| compound | space group | functional | result |
|---|---|---|---|
| intermetallic Ti$_{6}$NbMo$_{2}$ | P$\bar{3}$m1 | r2SCAN | Ti 3d PDOS per atom integrated over occupied states 2.9; DOS-weighted average of E − E$_{F}$ over occupied Ti 3d states -1.34 eV; Nb 4d PDOS per atom integrated over occupied states 4.6; DOS-weighted average of E − E$_{F}$ over occupied Nb 4d states -1.41 eV; Mo 4d PDOS per atom integrated over occupied states 5.5; DOS-weighted average of E − E$_{F}$ over occupied Mo 4d states -1.97 eV |
| lithium copper phosphide (Li$_{2}$CuP) | P6$_{3}$/mmc | r2SCAN | Cu 3d PDOS per atom integrated over occupied states 9.8; DOS-weighted average of E − E$_{F}$ over occupied Cu 3d states -3.49 eV; P 3p PDOS per atom integrated over occupied states 4.7; DOS-weighted average of E − E$_{F}$ over occupied P 3p states -3.75 eV |
| potassium copper sulfide (KCuS) | Pnma | r2SCAN+rVV10 | K 3p PDOS per atom integrated over occupied states 6.0; potassium 3p band centre (filled states only, valence band top at zero) -13.85 eV; Cu 3d PDOS per atom integrated over occupied states 9.7; copper 3d band centre (filled states only, valence band top at zero) -1.87 eV; S 3p PDOS per atom integrated over occupied states 5.1; sulfur 3p band centre (filled states only, valence band top at zero) -2.75 eV |
| intermetallic Nb$_{2}$CrFe | P4/mmm | r2SCAN | Nb 4d PDOS per atom integrated over occupied states 4.3; DOS-weighted average of E − E$_{F}$ over occupied Nb 4d states -2.38 eV; Cr 3d PDOS per atom integrated over occupied states 5.2; DOS-weighted average of E − E$_{F}$ over occupied Cr 3d states -1.61 eV; Fe 3d PDOS per atom integrated over occupied states 6.8; DOS-weighted average of E − E$_{F}$ over occupied Fe 3d states -2.13 eV |
| intermetallic Ni$_{2}$PtAl | I$\bar{4}$m2 | r2SCAN | Ni 3d PDOS per atom integrated over occupied states 8.8; DOS-weighted average of E − E$_{F}$ over occupied Ni 3d states -1.89 eV; Pt 5d PDOS per atom integrated over occupied states 9.1; DOS-weighted average of E − E$_{F}$ over occupied Pt 5d states -4.20 eV; Al 3p PDOS per atom integrated over occupied states 2.4; DOS-weighted average of E − E$_{F}$ over occupied Al 3p states -4.46 eV |
| intermetallic Sr$_{3}$Rh$_{2}$Zn$_{4}$ | C2/m | r2SCAN | Rh 4d PDOS per atom integrated over occupied states 9.0; DOS-weighted average of E − E$_{F}$ over occupied Rh 4d states -1.80 eV; Zn 3d PDOS per atom integrated over occupied states 10; DOS-weighted average of E − E$_{F}$ over occupied Zn 3d states -7.42 eV |
| Ag2SeF6 | P42/mnm | r2SCAN | Ag 4d PDOS per atom integrated over occupied states 9.9; silver 4d band centre (filled states only, valence band top at zero) -1.16 eV; Se 4p PDOS per atom integrated over occupied states 1.7; selenium 4p band centre (filled states only, valence band top at zero) -7.51 eV; F 2p PDOS per atom integrated over occupied states 5.5; fluorine 2p band centre (filled states only, valence band top at zero) -4.57 eV |
| lanthanum arsenide (LaAs$_{2}$) | I4$_{1}$/amd | r2SCAN | La 5d PDOS per atom integrated over occupied states 2.0; La 4f PDOS per atom integrated over occupied states 0.2; DOS-weighted average of E − E$_{F}$ over occupied La 4f states -1.75 eV; As 4s PDOS per atom integrated over occupied states 1.6; DOS-weighted average of E − E$_{F}$ over occupied As 4s states -10.71 eV; As 4p PDOS per atom integrated over occupied states 3.4 |
| Ti5WAl4 | P4/mmm | r2SCAN | Ti 3d PDOS per atom integrated over occupied states 3.0; DOS-weighted average of E − E$_{F}$ over occupied Ti 3d states -1.68 eV; W 5d PDOS per atom integrated over occupied states 5.1; DOS-weighted average of E − E$_{F}$ over occupied W 5d states -1.85 eV; Al 3p PDOS per atom integrated over occupied states 2.4; DOS-weighted average of E − E$_{F}$ over occupied Al 3p states -3.06 eV |
| C14H2F10N2O2 | P21/c | r2SCAN+rVV10 | C 2p PDOS per atom integrated over occupied states 2.2; carbon 2p band centre (filled states only, valence band top at zero) -5.88 eV; H 1s PDOS per atom integrated over occupied states 0.5; hydrogen 1s band centre (filled states only, valence band top at zero) -8.35 eV; O 2p PDOS per atom integrated over occupied states 4.6; oxygen 2p band centre (filled states only, valence band top at zero) -3.27 eV |
| PrSCl | P2$_{1}$/c | r2SCAN+rVV10 | Pr 5d PDOS per atom integrated over occupied states 1.7; S 3p PDOS per atom integrated over occupied states 4.7; sulfur 3p band centre (filled states only, valence band top at zero) -1.36 eV; Cl 3p PDOS per atom integrated over occupied states 5.5; chlorine 3p band centre (filled states only, valence band top at zero) -2.95 eV |
| intermetallic Ra$_{2}$ZnBi$_{2}$ | Ibam | r2SCAN+rVV10 | Zn 3d PDOS per atom integrated over occupied states 10; zinc 3d band centre (filled states only, valence band top at zero) -7.23 eV; Bi 6s PDOS per atom integrated over occupied states 1.9; bismuth 6s band centre (filled states only, valence band top at zero) -10.11 eV; Bi 6p PDOS per atom integrated over occupied states 4.8; bismuth 6p band centre (filled states only, valence band top at zero) -1.49 eV |